Computed values

r2SCAN+U gives FeGeIrO6 (#163) a ρ × λ (worst axis) of 382 ×10⁻¹⁶ Ω m² and a current spin polarization of 100 %.
r2SCAN predicts that ordered Zr0.5Ti0.5Sb0.5As0.5 (#186) has a ρ × λ (worst axis) of 46.2 ×10⁻¹⁶ Ω m².
r2SCAN predicts that AsCuPd (#107) has a ρ × λ (worst axis) of 9.92 ×10⁻¹⁶ Ω m².
r2SCAN gives B4NiSm (#139) a ρ × λ (worst axis) of 23.0 ×10⁻¹⁶ Ω m².
r2SCAN gives Ca3CuNi3 (#63) a ρ × λ (worst axis) of 21.9 ×10⁻¹⁶ Ω m².
r2SCAN gives Y3Pd5 (Cmcm) a ρ × λ (worst axis) of 28.1 ×10⁻¹⁶ Ω m².
r2SCAN predicts that CuGa8In2 (#123) has a ρ × λ (worst axis) of 17.0 ×10⁻¹⁶ Ω m².
r2SCAN gives Nb32N3 (P2/m) a ρ × λ (worst axis) of 25.7 ×10⁻¹⁶ Ω m².